## MgRh4Zn2Sn [R-3m]
r²SCAN results
unscreened plasma frequency: 5.45 eV
root-mean-square Fermi velocity: 7.47 ×10⁵ m/s
ρ_0 × λ: 13.0 ×10⁻¹⁶ Ω m²
ħω_p,min: 5.13 eV
maximum Drude plasma frequency: 5.60 eV
resistivity scaling figure of merit ρλ for the best axis: 12.5 ×10⁻¹⁶ Ω m²

## V3BrCl7 [Cm]
r2SCAN+U+rVV10 results
average electron effective mass: 6.50 m₀

## Rb2CmBr6 [P-3m1]
r2SCAN+rVV10 results
shortest Cm–Br bond length: 2.79 angstrom
minimum rubidium–bromine bond distance d_min: 3.72 angstrom

## TiV3Ga2C2 [P3m1]
r²SCAN results
bulk modulus B_0: 181 GPa

## Cs4NaNp3O12 [I4/mmm]
r2SCAN+U results
average Bader volume per Cs atom: 29.4 Å³
average Bader volume per Na atom: 9.6 Å³
average Bader volume per Np atom: 14.0 Å³
average Bader volume per O atom: 14.8 Å³

## Ag3Ni3TeO8 [C2/m]
r2SCAN+U results
n(Ag 4d) per atom summed over filled states: 9.7
Ag 4d-band center vs. E_F (occupied states): -3.23 eV
n(Ni 3d) per atom summed over filled states: 8.2
Ni 3d-band center vs. E_F (occupied states): -3.16 eV
n(Te 5s) per atom summed over filled states: 0.7
Te 5s-band center vs. E_F (occupied states): -10.74 eV

## CsCdVBr6 [C2]
r2SCAN+U+rVV10 results
Curie–Weiss temperature: -3.3 K

## NbRu6In5 [Cmmm], 99Ru Mössbauer spectroscopy
r²SCAN results
⟨δ⟩ relative to Ru metal: -0.65 mm/s

## Cu5Ag [Cmmm]
r²SCAN results
Cu 3d contribution to N(E_F) in states per eV per Cu atom: 0.099
Ag 4d contribution to N(E_F) in states per eV per Ag atom: 0.059

## C3H7ClN8 [P-1]
r2SCAN+rVV10 results
ΔE_hull: 230 meV atom⁻¹
E_coh: 4.26 eV per atom
theoretical density: 1.78 g cm⁻³

## CuNi2TeO6 [P1]
r2SCAN+U results
n(Te 5p) per atom summed over filled states: 1.3
mean energy of the filled tellurium 5p states measured from the valence band edge: -6.16 eV
n(O 2p) per atom summed over filled states: 5.1
mean energy of the filled oxygen 2p states measured from the valence band edge: -3.38 eV

## CaCo2O2(PO4)2 [Fddd]
r2SCAN+U results
theoretical density: 3.97 g cm⁻³

## Y4GeTe3 [Cmmm]
r2SCAN+rVV10 results
mean Bader charge on yttrium atoms: 1.69 e
mean Bader charge on germanium atoms: -2.23 e
mean Bader charge on tellurium atoms: -1.50 e

## NiRhAl2 [Pmma]
r²SCAN results
unscreened free-carrier plasma energy ħω_p: 5.00 eV
lowest principal unscreened plasma frequency: 4.56 eV
ħω of the lowest plasmon: 20.29 eV
localised surface plasmon Q factor (−ε_1/ε_2) for 633 nm light: 0.40
solar absorptance α_s (opaque): 40 %
T_vis of a 10 nm film: 40 %

## CsMnSeBr6 [P1]
r2SCAN+U+rVV10 results
ΔE_hull: 111 meV atom⁻¹
theoretical density: 4.10 g cm⁻³

## Mg2HgZnSe4 [I-42m]
r2SCAN+rVV10 results
mean Bader charge on magnesium atoms: 1.65 e
mean Bader charge on mercury atoms: 0.44 e
mean Bader charge on zinc atoms: 0.84 e
mean Bader charge on selenium atoms: -1.14 e